Computed values

Calculations on F-43m SiGe with [Cd_Ge] = 1.5×10²¹ cm⁻³ (6.25% of Ge sites) (neutral dopants arranged periodically in an ordered alloy, cell fixed to the undoped r2SCAN cell) with r2SCAN (remark: not checked against measurements) yield an average linear lattice strain if the cell were allowed to relax of 0.410 %, a doping-induced linear strain coefficient β (ε = βN) of 2.80 Å³ and a theoretical strain-induced band-gap shift (dopant lattice strain only) of 0.019 eV.

Calculations on 0.781 at.% Se-substituted Ge (Fd-3m, impurity density 3.4×10²⁰ cm⁻³) (neutral dopants in a periodic supercell, undoped r2SCAN lattice parameters) with r2SCAN yield an average linear lattice strain if the cell were allowed to relax of 0.155 % and a doping-induced linear strain coefficient β (ε = βN) of 4.55 Å³.

Calculations on 2H-MoSe₂ (P63/mmc) with 6.25% of the Se atoms replaced by O (2.0×10²¹ cm⁻³) (layered bulk crystal, periodically repeated neutral dopants, lattice parameters fixed at the undoped r2SCAN+rVV10 values) with r2SCAN+rVV10 (remark: not checked against measurements) yield an average linear lattice strain if the cell were allowed to relax of -0.663 %, a lattice strain parallel to c on releasing the cell constraint of 0.282 %, a lattice strain perpendicular to the c axis upon cell relaxation of -1.135 %, a doping-induced linear strain coefficient β (ε = βN) of -3.28 Å³ and a theoretical strain-induced band-gap shift (dopant lattice strain only) of 0.033 eV.

Calculations on GaP (F-43m) with C replacing 3.12% of the P atoms (7.7×10²⁰ cm⁻³) (neutral dopants in a periodic supercell, undoped r2SCAN lattice parameters) with r2SCAN (remark: not checked against measurements) yield an average linear lattice strain if the cell were allowed to relax of -0.497 %, a doping-induced linear strain coefficient β (ε = βN) of -6.44 Å³ and a theoretical strain-induced band-gap shift (dopant lattice strain only) of -0.025 eV.

Calculations on orthorhombic Pmc2₁ MgZnO₂ with Ge at 2.6×10²¹ cm⁻³ on 12.5% of Mg sites (neutral dopants arranged periodically in an ordered alloy, cell fixed to the undoped r2SCAN cell) with r2SCAN (remark: not checked against measurements; the host is distorted throughout the cell) yield an average linear lattice strain if the cell were allowed to relax of 0.396 %, a free-cell lattice strain along a of -0.680 %, a relaxed-cell strain along b of -0.250 %, a lattice strain parallel to c on releasing the cell constraint of 2.119 %, a doping-induced linear strain coefficient β (ε = βN) of 1.50 Å³ and a theoretical strain-induced band-gap shift (dopant lattice strain only) of -0.076 eV.

With r2SCAN, we obtain for V-doped Si₃Ge (P-4m2, 6.25% of Ge sites substituted, 7.5×10²⁰ cm⁻³) (neutral dopants arranged periodically in an ordered alloy, cell fixed to the undoped r2SCAN cell) (remark: not checked against measurements) an average linear lattice strain if the cell were allowed to relax of 0.088 %, a lattice strain parallel to c on releasing the cell constraint of 0.425 %, a lattice strain perpendicular to the c axis upon cell relaxation of -0.081 %, a doping-induced linear strain coefficient β (ε = βN) of 1.17 Å³ and a theoretical strain-induced band-gap shift (dopant lattice strain only) of -0.020 eV.

Calculations on InGaZnO4 (R3m) with Br on 1.56% of the O sites (7.7×10²⁰ cm⁻³) (crystal with Ga and Zn in separate layers, periodic array of neutral dopants, site beside 1 Ga and 3 Zn, at the undoped r2SCAN lattice) with r2SCAN (remark: not checked against measurements) yield an average linear lattice strain if the cell were allowed to relax of 0.482 %, a lattice strain parallel to c on releasing the cell constraint of 0.989 %, a lattice strain perpendicular to the c axis upon cell relaxation of 0.228 %, a doping-induced linear strain coefficient β (ε = βN) of 6.28 Å³ and a theoretical strain-induced band-gap shift (dopant lattice strain only) of -0.069 eV.

Calculations on 3C-SiC (F-43m) with V on 3.12% of the C sites (1.5×10²¹ cm⁻³) (periodic array of neutral dopants, at the undoped r2SCAN lattice, site symmetry 3m) with r2SCAN (remark: not checked against measurements) yield an average linear lattice strain if the cell were allowed to relax of 0.519 %, a doping-induced linear strain coefficient β (ε = βN) of 3.43 Å³ and a theoretical strain-induced band-gap shift (dopant lattice strain only) of 0.010 eV.